Computed values

When the reaction Ru(EtCp)(dmpd)* → Ru(EtCp)* + dmpd* on Ru(10-15) precovered with 5.9 O per nm² (1.69 nm² cell, dmpd: 2,4-dimethylpentadienyl) is calculated with harmonic transition-state theory on rev-vdW-DF2 (remark: this method missed its lab check on clean surfaces' barriers; the barrier may be far too high, as the path may not begin at the reactant's lowest pose; the layer rearranges into a higher form than its reference, and a lower one may exist; the search may have missed a lower arrangement of the layer; may be too fast, as any rise to the separated fragments isn't counted), the log10 of the reaction probability per collision from the gas (300 °C, if the layer doesn't block it) is 0.0.
We ran harmonic transition-state theory on r2SCAN+rVV10//rev-vdW-DF2 on the reaction Rh(EtCp)(cod)* → Rh(EtCp)* + cod* on Rh(111) precovered with 7.6 O per nm² (1.57 nm² cell, cod: 1,5-cyclooctadiene) (remark: the same calculation in rev-vdW-DF2 missed its lab check on clean surfaces' barriers; the layer has a lower arrangement that the search missed; the search may have missed a lower arrangement of the layer; the path may rise further; only an estimate, as no saddle converged; the slab's lower magnetic state isn't used; may be too fast, as any rise to the separated fragments isn't counted) and found that its log10 of the reaction probability per collision from the gas (300 °C, if the layer doesn't block it) is -2.6.